Calculated properties

DFT-r2SCAN predicts that an H atom (neighbours Ga at 1.61 Å (which has 3 O), Zn at 2.16 Å (4 O), In at 2.26 Å (5 O); nearest O at 2.42 and 2.67 Å) at an O vacancy holding one H (charge 0; as H on metal; the missing O was bonded to 1 In, 2 Ga and 1 Zn; nearest metals Ga at 1.8 Å, Zn at 2.1 Å, In at 2.3 Å, Ga at 2.4 Å and In at 3.3 Å) in amorphous InGaZnO4 (remark: not checked against measurements; a learned potential made the glass; it may ionize in a larger cell; this form is never the stable one in HSE06) has an isotropic ¹H hyperfine coupling of 7.8 MHz, a principal ¹H hyperfine value (smallest in size) of 7.1 MHz, a principal ¹H hyperfine value (middle in size) of 7.5 MHz and a principal ¹H hyperfine value (largest in size) of 8.8 MHz.
HSE06 on r2SCAN geometries gives an H atom (neighbours In at 1.84 Å (which has 4 O), In at 1.91 Å (5 O); nearest O at 2.52 and 2.77 Å) at an O vacancy with one H 2.4 Å away (charge 0; as H on metal; the missing O was bonded to 2 In, 1 Ga and 1 Zn; the metals nearest to the vacant site are In at 2.0 Å, In at 2.0 Å, In at 2.6 Å, In at 3.3 Å and Ga at 3.5 Å) in amorphous mixed oxide of indium, gallium and zinc in the atomic proportions 5:1:3 (remark: not checked against measurements; a learned potential made the glass; the structure isn't a minimum in HSE06; it may ionize in a larger cell; this form is never the stable one in HSE06) an isotropic ¹H hyperfine coupling of 24.2 MHz, a principal ¹H hyperfine value (smallest in size) of 22.6 MHz, a principal ¹H hyperfine value (middle in size) of 22.9 MHz and a principal ¹H hyperfine value (largest in size) of 27.2 MHz.